Within HSE06 ΔSCF on r²SCAN+rVV10 geometries, a C atom (in CO2; bonded to 2 O, and to C of the surface) of reacted CO2 (turned into C2H3O2 (with CH3 from the slab, on Si)) on amorphous SiO2 with 4.1 Si-CH3 per nm² (coverage 0.69 per nm²) (remark: not checked against measurements; one small patch, and a learned potential made the glass; other products may be lower) is found to have a C 1s XPS peak shift in binding energy, referenced to C with 2 bonded O neighbours in CO2 vapour of -3.66 eV.
Within PBEsol ΔSCF on r²SCAN+rVV10 geometries, a C atom (bonded to 3 H and C) of intact adsorbed BuSH on hydroxylated monoclinic HfO2(-111), with 2.3 terminal OH and 2.3 bridging OH per nm² (coverage 0.76 per nm²) (remark: not checked against measurements) is found to have a core-level C 1s binding-energy shift (relative to C bonded to 3 H and C in gaseous BuSH) of -1.10 eV.
Within RPBE ΔSCF on r²SCAN+rVV10 geometries, a C atom (in C2H5; bonded to 3 H and C) of reacted RuCpEt(CO)2 (split into C7H5O2Ru (on Ru) and C2H5 (on Ru)) on O-precovered Ru(0001) (0.25 ML, hcp sites, 2×2) (adsorption density 0.99 nm⁻²) (remark: not checked against measurements; other products may be lower) is found to have a core-level C 1s binding-energy shift (relative to C bonded to 3 H and C in gaseous RuCpEt(CO)2, after adding the adsorbate-free surface's work function) of -0.82 eV.
A C atom (bonded to 2 H, C and I) of intact adsorbed EtI on clean Mo(110) surface (adsorption density 0.89 nm⁻²) was studied in RPBE ΔSCF on r²SCAN+rVV10 geometries (remark: not checked against measurements; at best metastable, as a reacted form is lower), where its core-level C 1s binding-energy shift (relative to C bonded to 2 H, C and I in gaseous EtI, after adding the adsorbate-free surface's work function) equals -3.28 eV.